Within DFT (PBEsol), orthorhombic WSrK2O5 (space group No. 44) is found to have a formation enthalpy of -2.29 eV atom⁻¹.
monoclinic Cs2WO4 (cesium tungstate) (space group No. 12) was studied in r2SCAN meta-GGA, where its formation enthalpy equals -2.38 eV atom⁻¹.
orthorhombic PtCs2O2 (space group No. 63) was studied in DFT (PBE), where its formation enthalpy equals -0.91 eV atom⁻¹.
Within r2SCAN meta-GGA, rhombohedral MoSc2B6 (space group No. 166) is found to have a formation enthalpy of -0.89 eV atom⁻¹.
tetragonal AlCo4Nb2Si (space group No. 123) was studied in r2SCAN meta-GGA, where its formation enthalpy equals -0.43 eV atom⁻¹.
Within DFT (PBE), tetragonal Cd2Pt2Ba (space group No. 139) is found to have a formation enthalpy of -0.57 eV atom⁻¹.
LiTaOCl4 (space group C2/m) was studied in r2SCAN+rVV10, where its formation enthalpy equals -2.07 eV atom⁻¹.
KMgNiF7 (space group Imma) was studied in r2SCAN meta-GGA, where its formation enthalpy equals -2.66 eV atom⁻¹.
Within r2SCAN meta-GGA, monoclinic Mn5Na6Te8 (space group No. 5) is found to have a formation enthalpy of -0.86 eV atom⁻¹.
TiCdB (space group P63/mmc) was studied in r2SCAN meta-GGA, where its formation enthalpy equals -0.59 eV atom⁻¹.
TaO2 (space group P21/c) was studied in r2SCAN meta-GGA, where its formation enthalpy equals -2.82 eV atom⁻¹.
tetragonal Al2Nb4TiSi (space group No. 140) was studied in DFT (PBE), where its formation enthalpy equals -0.41 eV atom⁻¹.